DD-r2SCAN gives a defect pair of an In-for-Hf substitution and a N-for-O substitution ($\mathrm{In_{Hf}}$–$\mathrm{N_{O}}$) in monoclinic hafnium(IV) oxide [No. 14] (most stable geometry for each charge state) (remark: not checked against measurements) a relaxation volume (charge state +4, electron reservoir at the VBM) of 12.4 Å³, a relaxation volume in charge state +4 with the Fermi level at the conduction band minimum of 17.4 Å³, a strain derivative of the defect formation energy, dE_f/dε, for biaxial tension in the (001) plane, q = +4, E$_F$ at the VBM of -101 meV/% and a strain coefficient of the formation energy for uniaxial stress along [100], tension positive, charge state q = +4, E$_F$ = VBM of -2 meV/%.
r²SCAN predicts that a defect pair of a Hf-for-Y substitution and a missing Y atom ($\mathrm{Hf_{Y}}$–$\mathrm{v_{Y}}$) in cubic yttrium sesquioxide (in the lowest-energy configuration along its migration path) (remark: a rival form or path lies close; not checked against measurements) has a relaxation volume (charge state -2, electron reservoir at the VBM) of 2.0 Å³ and a relaxation volume in charge state -2 with the Fermi level at the conduction band minimum of -6.7 Å³.
DD-r2SCAN predicts that a defect pair of a B-for-Si substitution and a Be-for-Si substitution ($\mathrm{B_{Si}}$–$\mathrm{Be_{Si}}$) in 4H-carborundum (most stable geometry for each charge state) (remark: the pair may not be bound; not checked against measurements) has a relaxation volume (charge state -2, electron reservoir at the VBM) of -5.6 Å³, a relaxation volume in charge state -2 with the Fermi level at the conduction band minimum of -6.5 Å³, a strain derivative of the defect formation energy, dE_f/dε, for biaxial tension in the (001) plane, q = -2, E$_F$ at the VBM of 215 meV/%, a strain sensitivity of the defect formation energy under [100] uniaxial tensile stress, signed minimum over orientations (q = -2, Fermi level at VBM) of 74 meV/% and a max ∂E$_{form}$/∂ε for [100] uniaxial stress, tension positive, maximum taken over orientations, charge state q = -2, ε$_F$ = VBM of 92 meV/%.
DD-r2SCAN gives Ge on Al's site next to Hf on Al's site in alpha-Al2O3 [R-3c] (in its lowest form at each charge) (remark: not checked against measurements) a relaxation volume ΔV$_{rel}$ of the 0 charge state of 19.4 Å³, a dE_f/dε for biaxial strain in the (001) plane, tension positive, q = 0 of -583 meV/% and a dE_f/dε (uniaxial stress ∥ [100], tensile ε > 0, q = 0) of -206 meV/%.
DD-r2SCAN gives a defect pair of a Ga-for-In substitution and a missing In atom ($\mathrm{Ga_{In}}$–$\mathrm{v_{In}}$) in bixbyite diindium trioxide [No. 206] (most stable geometry for each charge state) (remark: not checked against measurements) a relaxation volume (charge state -3, electron reservoir at the VBM) of 1.0 Å³, a relaxation volume in charge state -3 with the Fermi level at the conduction band minimum of -16.1 Å³, a minimum dE_f/dε over defect orientations for biaxial tensile strain in the (001) plane, q = -3, E$_F$ at the VBM of -29 meV/%, a maximum dE_f/dε over defect orientations for biaxial tensile strain in the (001) plane, q = -3, E$_F$ at the VBM of -2 meV/%, a strain sensitivity of the defect formation energy under [110] uniaxial tensile stress, signed minimum over orientations (q = -3, Fermi level at VBM) of -52 meV/% and a max ∂E$_{form}$/∂ε for [110] uniaxial stress, tension positive, maximum taken over orientations, charge state q = -3, ε$_F$ = VBM of 32 meV/%.
DD-r2SCAN gives a defect pair of a missing Te atom and a missing Te atom ($\mathrm{v_{Te}}$–$\mathrm{v_{Te}}$) in cubic zinc telluride (most stable geometry for each charge state) (remark: not checked against measurements) a relaxation volume ΔV$_{rel}$ of the 0 charge state of -23.8 Å³, a min. slope of formation energy vs. (001) biaxial tensile strain across orientational variants of the defect, charge 0 of 41 meV/%, a maximum dE_f/dε over defect orientations for biaxial tensile strain in the (001) plane, charge state 0 of 125 meV/%, a minimum ∂E$_{form}$/∂ε over orientations, uniaxial tension along [110] with lateral relaxation, charge state 0 of 8 meV/% and a highest slope of formation energy vs. tensile strain among defect orientations, uniaxial stress along [110], charge 0 of 88 meV/%.
r²SCAN predicts that off-center Cl on the Ti site in orthorhombic titanium disilicide [No. 70] (a < b < c) (remark: another form may be the real one; only metastable, as the same atoms are lower as a pair) has a defect relaxation volume (192-site supercell) of 12.4 Å³, a d$_{min}$(defect–Si) of 2.23 Å, an off-center displacement of the Cl defect atom of 1.07 Å and a Q$_{Bader}$(Cl), defect atom of -0.97 e.
HSE gives a missing Si atom ($\mathrm{v_{Si}}$) in sinoite (disilicon dinitride oxide) (most stable geometry for each charge state) (remark: not checked against measurements) a relaxation volume ΔV$_{rel}$ of the 0 charge state of -10.2 Å³, a dE_f/dε for biaxial strain in the (001) plane, tension positive, q = 0 of 349 meV/% and a dE_f/dε (uniaxial stress ∥ [100], tensile ε > 0, q = 0) of -4 meV/%.
r²SCAN predicts that a defect pair of a Ge-for-Si substitution and an interstitial Li atom ($\mathrm{Ge_{Si}}$–$\mathrm{Li_{i}}$) in α-quartz silicon(IV) oxide (most stable geometry for each charge state) (remark: not checked against measurements) has a relaxation volume (charge state +1, electron reservoir at the VBM) of 7.0 Å³, a relaxation volume in charge state +1 with the Fermi level at the conduction band minimum of 21.9 Å³, a strain derivative of the defect formation energy, dE_f/dε, for biaxial tension in the (001) plane, q = +1, E$_F$ at the VBM of -34 meV/%, a strain sensitivity of the defect formation energy under [100] uniaxial tensile stress, signed minimum over orientations (q = +1, Fermi level at VBM) of -23 meV/% and a max ∂E$_{form}$/∂ε for [100] uniaxial stress, tension positive, maximum taken over orientations, charge state q = +1, ε$_F$ = VBM of -3 meV/%.
r²SCAN gives a defect pair of an interstitial N atom and a missing Al atom ($\mathrm{N_{i}}$–$\mathrm{v_{Al}}$) in tetragonal Al$_4$Ca [No. 139] (vacancy on the 4e Al site, in a hole beside the vacant site) a defect relaxation volume (180-site supercell) of -16.3 Å³, a d$_{min}$(defect–Al) of 1.88 Å and a N–vacancy-centre distance of 3.62 Å.
r²SCAN gives an interstitial N atom ($\mathrm{N_{i}}$) in hexagonal pentatitanium trisilicide [No. 193] (most favorable position, N 6-fold coordinated by Ti) (remark: rough, from a coarse k-mesh) an Ω$_{rel}$ of -1.8 Å³.
DD-r2SCAN gives a defect pair of a Li-for-Mg substitution and a Ti-for-Mg substitution ($\mathrm{Li_{Mg}}$–$\mathrm{Ti_{Mg}}$) in B1 magnesium monoxide (most stable geometry for each charge state) (remark: not checked against measurements) a relaxation volume ΔV$_{rel}$ of the 0 charge state of 1.0 Å³.
HSE predicts that Ca on Al's site next to interstitial H in wurtzite AlN [P63mc] (in its lowest form at each charge) (remark: the pair may not be bound; not checked against measurements) has a relaxation volume (charge state -2, electron reservoir at the VBM) of 16.6 Å³, a relaxation volume in charge state -2 with the Fermi level at the conduction band minimum of 2.6 Å³, a strain derivative of the defect formation energy, dE_f/dε, for biaxial tension in the (001) plane, q = -2, E$_F$ at the VBM of -556 meV/%, a strain sensitivity of the defect formation energy under [100] uniaxial tensile stress, signed minimum over orientations (q = -2, Fermi level at VBM) of -208 meV/% and a max ∂E$_{form}$/∂ε for [100] uniaxial stress, tension positive, maximum taken over orientations, charge state q = -2, ε$_F$ = VBM of -192 meV/%.
DD-r2SCAN predicts that a defect pair of a Ca-for-Ga substitution and an interstitial F atom ($\mathrm{Ca_{Ga}}$–$\mathrm{F_{i}}$) in hexagonal gallium mononitride (most stable geometry for each charge state) (remark: not checked against measurements) has a relaxation volume (charge state -1, electron reservoir at the VBM) of 17.8 Å³, a relaxation volume in charge state -1 with the Fermi level at the conduction band minimum of 11.8 Å³, a strain derivative of the defect formation energy, dE_f/dε, for biaxial tension in the (001) plane, q = -1, E$_F$ at the VBM of -362 meV/%, a strain sensitivity of the defect formation energy under [100] uniaxial tensile stress, signed minimum over orientations (q = -1, Fermi level at VBM) of -137 meV/% and a max ∂E$_{form}$/∂ε for [100] uniaxial stress, tension positive, maximum taken over orientations, charge state q = -1, ε$_F$ = VBM of -110 meV/%.
HSE predicts that Pd on Ga's site in zinc-blende GaP [F-43m] (in its lowest form at each charge) (remark: the spin is unsure; not checked against measurements) has a relaxation volume (charge state -1, electron reservoir at the VBM) of -1.3 Å³, a relaxation volume in charge state -1 with the Fermi level at the conduction band minimum of 1.9 Å³, a minimum dE_f/dε over defect orientations for biaxial tensile strain in the (001) plane, q = -1, E$_F$ at the VBM of -32 meV/%, a maximum dE_f/dε over defect orientations for biaxial tensile strain in the (001) plane, q = -1, E$_F$ at the VBM of 29 meV/%, a strain sensitivity of the defect formation energy under [110] uniaxial tensile stress, signed minimum over orientations (q = -1, Fermi level at VBM) of -57 meV/% and a max ∂E$_{form}$/∂ε for [110] uniaxial stress, tension positive, maximum taken over orientations, charge state q = -1, ε$_F$ = VBM of 25 meV/%.
GGA-PBEsol gives an interstitial Be atom ($\mathrm{Be_{i}}$) in zircon-type ZrSiO$_4$ (in the lowest-energy configuration along its migration path) (remark: not checked against measurements) a relaxation volume (charge state +2, electron reservoir at the VBM) of 3.7 Å³ and a relaxation volume in charge state +2 with the Fermi level at the conduction band minimum of 12.0 Å³.